At the r2SCAN+rVV10 level, GaAlF4 (C2/m) shows a monolayer electron affinity of 1.70 eV, a single-layer thickness (outermost atoms, center to center) of 5.77 angstrom, a bulk interlayer spacing of 6.29 angstrom and a shortest interlayer contact distance d<sub>min</sub> of 2.91 angstrom.
According to HSE06, a (210) slab of BaIn<sub>2</sub>As<sub>2</sub> (P2/m, monoclinic) (In termination above 2 In, from the bulk band edges) has a valence band maximum below the vacuum level of 3.60 eV.
According to r2SCAN+rVV10, a (100) slab of cotunnite-type lead(II) bromide (Br termination above Br and Pb) has a Δz of surface Br (positive away from the slab center) of -0.22 angstrom.
According to r2SCAN, a (101) slab of UNi<sub>2</sub>B<sub>2</sub>C (I4/mmm, tetragonal) (half a layer of U termination above Ni) has a local moment on the uranium atoms nearest the surface of 2.11 μ_B.
At the r2SCAN+rVV10 level, Se<sub>2</sub>O<sub>5</sub> (diselenium pentoxide) (P2<sub>1</sub>/c, monoclinic) shows a hull distance of 80 meV atom⁻¹, an E<sub>coh</sub> of 3.38 eV atom⁻¹ and a density ρ of 3.72 g cm⁻³.
At the r2SCAN with HSE06 band edges level, N<sub>i</sub> in Ca<sub>3</sub>AlN<sub>3</sub> (P2<sub>1</sub>/c, monoclinic) (remark: further charges may be stable) shows a zero-phonon line energy E<sub>ZPL</sub> for capture of an electron by the defect with charge 0 of 2.28 eV, a Franck–Condon relaxation energy on electron trapping by the 0 charge state of 0.79 eV, an average phonon energy ⟨ħω⟩ for electron trapping at a defect of charge 0 of 85 meV, a lower bound on the HR factor for electron capture at charge 0 of 9.4, a classical activation energy for non-radiative electron capture by a centre of charge 0 of 0.69 eV and a free-to-bound emission peak (radiative electron capture, initial q = 0) of 1.48 eV.
At the r2SCAN+rVV10 level, PbI<sub>2</sub> (lead(II) iodide) (P3m1, trigonal) shows a monolayer electron affinity of 3.67 eV, a single-layer thickness (outermost atoms, center to center) of 3.77 angstrom, a layer strain upon isolation from the bulk of 0.0 %, a bulk interlayer spacing of 7.06 angstrom and a shortest interlayer contact distance d<sub>min</sub> of 4.21 angstrom.
According to r2SCAN, a (11-20) slab of Ti<sub>2</sub>Sn (P6<sub>3</sub>/mmc, hexagonal) (Ti<sub>2</sub>Sn termination above Ti<sub>2</sub>Sn) has a workfunction of 4.29 eV.
According to r2SCAN with HSE06 band edges, v<sub>Cs</sub> in CsCa(N<sub>3</sub>)<sub>3</sub>·H<sub>2</sub>O (P-1, triclinic) (remark: further charges may be stable) has a (-/0) defect level above the top of the valence band of 1.55 eV and a (-/0) defect level below the bottom of the conduction band of 3.85 eV.
At the r2SCAN+rVV10 level, NiAl<sub>2</sub>Se<sub>4</sub> (R-3m, rhombohedral) shows a single-layer thickness (outermost atoms, center to center) of 9.37 angstrom, a layer strain upon isolation from the bulk of 0.0 %, a bulk interlayer spacing of 12.73 angstrom and a shortest interlayer contact distance d<sub>min</sub> of 4.01 angstrom.
According to r2SCAN on a learned potential's paths, vacancy-mediated O self-diffusion in La<sub>3</sub>YO<sub>6</sub> (R-3, rhombohedral) (ion charge: -2, path: the easiest) has a migration energy barrier of 0.76 eV.
At the HSE06 level, a (100) slab of KPO<sub>2</sub>F<sub>2</sub> (potassium difluorophosphate) (Pnma, orthorhombic) (half a layer of F termination above K, from the bulk band edges) shows an electron affinity of 0.92 eV.
According to HSE06, Bi on Si's site next to a vacancy of Si in diamond cubic Si (Fd-3m) (remark: the host may rearrange around v_Si(-2)) has a binding energy of the complex (Fermi energy at the conduction band edge, energy cost of separating the pair) of 2.10 eV.
At the DD-RSH-CAM level, N<sub>S</sub> in Cu<sub>2</sub>ZnSnSe<sub>3</sub>S (P1, triclinic) shows a (-/0) defect level above the top of the valence band of 0.74 eV and a (-/0) defect level below the bottom of the conduction band of 0.46 eV.
At the DD-RSH-CAM level, S vacancy in CuInHfS4 (Imma) (site 8i at 0.25 0.25 0.01) (remark: further charges may be stable) shows a (0/2+) defect level above the top of the valence band of 1.41 eV and a (0/2+) defect level below the bottom of the conduction band of 0.24 eV.
At the PBE0 level, the N<sub>O</sub>–N<sub>O</sub> center in A-lanthana (remark: a level of N_O–N_O may be missing) shows a binding energy of the complex ((N<sub>O</sub>-N<sub>O</sub>)′′ formed from N<sub>O</sub>′ + N<sub>O</sub>′, energy cost of separating the pair) of -0.14 eV.